Within r²SCAN, Ga-substituted ZnTe (F-43m, 3.12% Ga occupancy on the Zn site, 5.6×10²⁰ cm⁻³) (r2SCAN+rVV10-optimized lattice of the undoped material, ordered uncharged dopants) (remark: not checked against measurements) is found to have a mean normal strain (εxx + εyy + εzz)/3 on freeing the cell of 0.212 %, a dopant lattice expansion coefficient β = (Δa/a)/N of 3.81 Å³ and a calculated change in Eg due only to the lattice strain from the dopants of -0.033 eV.
Pb-substituted InAs (F-43m, 3.12% Pb occupancy on the In site, 5.6×10²⁰ cm⁻³) (r2SCAN+rVV10-optimized lattice of the undoped material, ordered uncharged dopants) was studied in r²SCAN (remark: not checked against measurements), where its mean normal strain (εxx + εyy + εzz)/3 on freeing the cell equals 0.249 %, its dopant lattice expansion coefficient β = (Δa/a)/N equals 4.48 Å³ and its calculated change in Eg due only to the lattice strain from the dopants equals -0.041 eV.
Within r²SCAN, GaAlAs2 (P-4m2) with Mg on 3.12% of the Ga sites (3.4×10²⁰ cm⁻³) (ordered alloy, periodic array of neutral dopants, at the undoped r2SCAN lattice) (remark: not checked against measurements) is found to have a mean normal strain (εxx + εyy + εzz)/3 on freeing the cell of 0.079 %, a c-axis lattice strain upon cell relaxation of 0.095 %, a basal-plane strain upon cell relaxation of 0.072 %, a dopant lattice expansion coefficient β = (Δa/a)/N of 2.32 Å³ and a calculated change in Eg due only to the lattice strain from the dopants of -0.008 eV.
InGaZnO4 (R3m) containing 1.4×10²¹ cm⁻³ of La_Ga defects (11.1% of Ga sites) (crystal with separate Ga and Zn layers, periodically repeated neutral dopants, lattice parameters fixed at the undoped r2SCAN values) was studied in r²SCAN (remark: not checked against measurements), where its mean normal strain (εxx + εyy + εzz)/3 on freeing the cell equals 0.897 %, its c-axis lattice strain upon cell relaxation equals 0.803 %, its basal-plane strain upon cell relaxation equals 0.943 %, its dopant lattice expansion coefficient β = (Δa/a)/N equals 6.58 Å³ and its calculated change in Eg due only to the lattice strain from the dopants equals -0.101 eV.
Within r²SCAN, W-doped Zn2SnO4 (P4122), 12.5% W_Sn, 1.5×10²¹ cm⁻³ (periodically repeated neutral dopants, lattice constants fixed at the undoped r2SCAN values) (remark: not checked against measurements) is found to have a mean normal strain (εxx + εyy + εzz)/3 on freeing the cell of 0.000 %, a c-axis lattice strain upon cell relaxation of 0.203 %, a basal-plane strain upon cell relaxation of -0.102 %, a dopant lattice expansion coefficient β = (Δa/a)/N of 0.00 Å³ and a calculated change in Eg due only to the lattice strain from the dopants of -0.006 eV.
Within r²SCAN, α-Ga2O3:W (R-3c) with 1.56% of Ga replaced by W (6.5 × 10^20 cm^-3) (periodically repeated neutral dopants, lattice constants fixed at the undoped r2SCAN values) (remark: not checked against measurements) is found to have a mean normal strain (εxx + εyy + εzz)/3 on freeing the cell of 0.155 %, a c-axis lattice strain upon cell relaxation of 0.118 %, a basal-plane strain upon cell relaxation of 0.173 %, a dopant lattice expansion coefficient β = (Δa/a)/N of 2.39 Å³ and a calculated change in Eg due only to the lattice strain from the dopants of -0.053 eV.
aluminum-doped Ga2O3 in the α (R-3c) phase (Al on 6.25% of Ga sites, 2.6×10²¹ Al atoms per cm³) (periodically repeated neutral dopants, lattice constants fixed at the undoped r2SCAN values) was studied in r²SCAN (remark: not checked against measurements), where its mean normal strain (εxx + εyy + εzz)/3 on freeing the cell equals -0.263 %, its c-axis lattice strain upon cell relaxation equals -0.209 %, its basal-plane strain upon cell relaxation equals -0.291 %, its dopant lattice expansion coefficient β = (Δa/a)/N equals -1.02 Å³ and its calculated change in Eg due only to the lattice strain from the dopants equals 0.090 eV.
ZnTe (F-43m) with Ga on 6.25% of the Zn sites (1.1×10²¹ cm⁻³) (periodic array of neutral dopants, at the undoped r2SCAN+rVV10 lattice) was studied in r²SCAN (remark: not checked against measurements), where its mean normal strain (εxx + εyy + εzz)/3 on freeing the cell equals 0.416 %, its dopant lattice expansion coefficient β = (Δa/a)/N equals 3.74 Å³ and its calculated change in Eg due only to the lattice strain from the dopants equals -0.064 eV.